formula	system	theory	remark	iridium 4f7/2 electron binding energy below the Fermi level after calibration against a single experimental peak [eV]	Ir 4f7/2 core-level shift with respect to the substrate line [eV]
Ir(111), with a quarter layer of O in fcc hollows (2×2)	surface Ir atom (bonded to 9 Ir, and to Si of the adsorbate; 1.2 Å below the adsorbate-free surface's top heavy atom) beside reacted Si2Cl6 (split into Cl2Si (on Ir and O), Cl3OSi (with O from the slab, on Ir) and Cl (on Ir)), coverage 0.98 per nm²	PBEsol ΔSCF on r2SCAN+rVV10 geometries	its lab check passed, but had no case like this; other products may be lower	60.59	-0.21